First-principles data

When the reaction O-H* + RuCp2 → O-Ru(C5H5)* + CpH (first ligand exchange) on hydroxylated monoclinic HfO2(-111) surface with terminal and bridging OH densities of 2.3 and 2.3 nm⁻², respectively (1.31 nm² cell) is calculated with rev-vdW-DF2//r²SCAN+rVV10 (remark: r2SCAN+rVV10 missed its lab check on barriers; the reference surface relaxed to a lower form), the surface reaction barrier from the adsorbed reactant, E_act is 1.80 eV, the apparent barrier referenced to separated reactants is 1.16 eV, the E_b,rev referenced to the adsorbed products is 0.46 eV and the maximum uphill energy along the full pathway through desorption, from any state to any later one is 2.75 eV.

When the etch step (*O)3Si(OH) + HBr(g) → (*O)3SiBr + H2O(g) (HBr replacing OH) on hydroxylated α-cristobalite SiO2(101) surface with a single-silanol density of 4.9 OH/nm² (1.63 nm² cell) is calculated with rev-vdW-DF2//r²SCAN+rVV10 (remark: r2SCAN+rVV10 missed its lab check on barriers), the forward activation barrier starting from the adsorbed reactant is 1.03 eV, the energy of the TS referenced to the separated reactants is 0.67 eV and the reverse barrier height referenced to the adsorbed products is 0.86 eV.

We ran rev-vdW-DF2//r²SCAN+rVV10 on the etch step (*Si)3Si• + CF4(g) → (*Si)3SiF + CF3(g) (the dangling bond taking F from CF4) on Si(111) with a monolayer of H (one on each outermost Si atom) (1.15 nm² cell) (remark: r2SCAN+rVV10 missed its lab check on barriers; semilocal DFT tends to lower or remove radicals' barriers) and found that its E(TS) − E(adsorbed reactants) is 1.03 eV, its ΔE‡ measured from the separated reactants is 0.90 eV, its reverse activation barrier with respect to the adsorbed final state is 1.32 eV and its largest forward energy span between any two states of the reaction profile, including desorption is 1.03 eV.

We ran RPBE//r²SCAN+rVV10 on the etch step *PtCl2 + *Cl → PtCl3(g) (the Pt is an adatom, and takes Cl from the terrace) on Pt(111) with 5.6 Cl per nm² on its terrace (1.07 nm² cell) (remark: not checked against measurements; its electronic state is in doubt) and found that its kinetic barrier is 0.43 eV and its reverse barrier height referenced to the adsorbed products is 0.78 eV.

We ran HSE06-D3(BJ)//r²SCAN+rVV10 on the reaction NH2* + iPrOH → OiPr* + NH3 (iPrOH = isopropanol) on amorphous Si3N4 with 4.3×10¹⁴ cm⁻² NH2 and 4.3×10¹⁴ cm⁻² NH (1.16 nm² cell) (remark: r2SCAN+rVV10 missed its lab check on barriers; its edge-sharing tetrahedra may be unusually reactive; one patch of a glass that a learned potential made; the slab has a lower form) and found that its E_TS − E_IS, with the adsorbed state as initial state (IS) is 1.64 eV and its transition-state energy referenced to the reactants at infinite separation is 0.72 eV.

When the reaction O-H* + HfCp2Cl2 → O-Hf(C5H5)Cl2* + CpH (HfCp2Cl2 = dichlorobis(cyclopentadienyl)hafnium) on amorphous Ta2O5 with 4.7 OH/nm² (1.27 nm² cell) is calculated with rev-vdW-DF2//r²SCAN+rVV10 (remark: r2SCAN+rVV10 missed its lab check on barriers; one patch of a glass that a learned potential made; the slab has a lower form), the E_TS − E_IS, with the adsorbed state as initial state (IS) is 1.01 eV and the transition-state energy referenced to the reactants at infinite separation is -0.26 eV.

When the reaction C4H10O3P* + H2 → BuPO3H2 + H* at a full inhibitor layer of butylphosphonic acid (bound by BuPO3H2 + OH* → PC4H10O3* + H2O; 4.5 per nm²) on hydroxylated monoclinic ZrO2(-111), with 4.5 bridging OH per nm² (1.33 nm² cell) is calculated with rev-vdW-DF2//r²SCAN+rVV10 (remark: r2SCAN+rVV10 missed its lab check on layers' densities and losses; an unconfirmed saddle; the reference surface relaxed to a lower form; the saddle may be that of another motion), the E_TS − E_IS, with the adsorbed state as initial state (IS) is 2.67 eV and the transition-state energy referenced to the reactants at infinite separation is 2.60 eV.

We ran PBE0-D3(BJ) on r²SCAN+rVV10 geometries on the reaction Si-O + NH3 → Si-NH2 + H-O of one molecule with one Si-O bond in MgSiO3 in non-crystalline form (at one 1.62 Å bond picked as typical, with the attacked Si bonded to 4 O, and the leaving O to 1 Si and 3 Mg at angles of 80°, 128° and 139° to the bond) (remark: barely checked against measurements; a learned potential made the glass; other bonds change too; probably about 0.2 eV too low, to judge by coupled cluster on molecules; the search is unsure in glasses with a metal; the highest of 3 saddles; includes the molecule's move from another atom, where it may react more easily) and found that its E_a (from the molecule's lowest state next to the bond) is 1.61 eV.

We ran RPBE//r²SCAN+rVV10 on the reaction Be (adatom) + Al (top layer) → Be (top layer) + Al (adatom) (an adatom's exchange into the top layer) on clean AlN(10-10) (1.23 nm² cell) (remark: not checked against measurements) and found that its ΔE‡ is 1.04 eV and its backward reaction barrier is 1.82 eV.

We ran RPBE//r²SCAN+rVV10 on the etch step *RuO2 + *Cl → RuO2Cl(g) (the Ru is an adatom, and takes Cl from the terrace) on Ru(0001) with a terrace Cl coverage of 1.0 nm⁻² (1.01 nm² cell) (remark: not checked against measurements; a structure isn't fully relaxed; its electronic state is in doubt) and found that its forward activation energy, relative to the initial state (IS) is 1.04 eV and its reverse barrier height referenced to the adsorbed products is 0.19 eV.

When the etch step *MoOCl2 + *Cl → MoOCl3(g) (the Mo is an adatom, and takes Cl from the terrace) on Mo(110) with a terrace Cl coverage of 5.4 nm⁻² (1.12 nm² cell) is calculated with rev-vdW-DF2//r²SCAN+rVV10 (remark: not checked against measurements; a structure isn't fully relaxed; the saddle may be that of another motion), the barrier height above an intermediate is 0.37 eV and the backward barrier from an intermediate is 0.27 eV.

When the reaction GaCl3(g) + H* → GaCl2* + HCl(g) (exchange with a surface group; the two bonds swap partners) at a surface Ge atom on Ge(001) surface with a 2×1 surface unit cell and H termination (2.56 nm² cell) is calculated with ωB97M-V//r²SCAN+rVV10 with a CCSD(T) cluster correction (remark: not checked against measurements; a lower path may exist), the surface reaction barrier from the adsorbed reactant, E_act is 1.39 eV, the apparent barrier referenced to separated reactants is 0.58 eV, the E_b,rev referenced to the adsorbed products is 0.97 eV and the maximum uphill energy along the full pathway through desorption, from any state to any later one is 1.39 eV.